First-principles data

Formula  Space group  System  Functional  Remark  Result
first intermediate in the aqueous oxidation of the Si-Si bond of Si(SiH3)F2-SiH3 (a cluster model of silicon) by H2O2  -  1 further explicit water, etchant at 1 mol/L, multistep oxidation; at this point: adduct  ωB97M-V/SMD//B3LYP-D4  -  Wiberg bond index of the Si–Si bond to the leaving group 0.94; net atomic charge of the silicon centre from intrinsic atomic orbitals 1.12 e; charge of the departing Si atom in the intrinsic atomic orbital basis 0.35 e; Si-O WBO (newly formed bond) 0.50
α-quartz GeO2  P3121  interstitial Cr  DD-RSH-CAM  this charge state isn't settled  shortest Cr–O separation, defect charge -1 1.87 Å